amorphous InGaZnO4 of low density (5.53 g/cm³), O atom (bonded to 1 In, 1 Ga and 2 Zn at 1.86 to 2.29 Å), defect-free, quenched sample 5 by LAK on r2SCAN geometries (remark: such values missed their lab check; a learned potential made the glass) => quadrupole coupling C_Q of ¹⁷O -3.02 MHz
amorphous multicomponent oxide with In, Ga and Zn cations in a mole ratio of 3:1:1, O atom (bonded to 1 In and 2 Ga; 1.65 Å from the defect) at an O vacancy holding two H (charge +2; as one H on metal and a hydroxyl; the missing O was bonded to 3 In and 1 Ga; nearest metals Ga at 1.7 Å, In at 2.3 Å, In at 2.6 Å, In at 2.9 Å and In at 3.3 Å) by HSE06 on r2SCAN geometries (remark: such values missed their lab check; a learned potential made the glass) => quadrupole coupling C_Q of ¹⁷O 3.89 MHz
amorphous multicomponent oxide with In, Ga and Zn cations in a mole ratio of 1:3:6, O atom (bonded to 1 Ga and 2 Zn; 2.62 Å from the defect) at an O vacancy holding one H (charge -1; as H on metal; the missing O was bonded to 1 Ga and 3 Zn; nearest metals Zn at 1.4 Å, Zn at 1.4 Å, Zn at 1.6 Å, Zn at 3.4 Å and Zn at 3.4 Å) by DFT (r2SCAN) (remark: such values missed their lab check; a learned potential made the glass; metals trap two of the electrons, and in HSE06 such forms are almost never as stable as charge +1) => quadrupole coupling C_Q of ¹⁷O 4.83 MHz, field-gradient asymmetry η 0.59
amorphous multicomponent oxide with In, Ga and Zn cations in a mole ratio of 4:2:3, O atom (bonded to 1 Ga and 2 Zn; 2.81 Å from the defect) at interstitial H (charge -1; as a hydroxyl; nearest metals Zn at 2.4 Å, Ga at 2.5 Å, Zn at 3.0 Å, In at 3.2 Å and Ga at 3.3 Å) by HSE06 on r2SCAN geometries (remark: such values missed their lab check; a learned potential made the glass; it may ionize in a larger cell; metals trap two of the electrons, and in HSE06 such forms are almost never as stable as charge +1; includes a lasting rearrangement of the glass) => quadrupole coupling C_Q of ¹⁷O 5.09 MHz
amorphous multicomponent oxide with In, Ga and Zn cations in a mole ratio of 1:1:2, O atom (bonded to 1 Ga and 3 Zn at 1.97 to 2.05 Å), defect-free quenched configuration #5 by r2SCAN with semicore states (remark: such values missed their lab check; a learned potential made the glass) => quadrupole coupling C_Q of ¹⁷O -3.08 MHz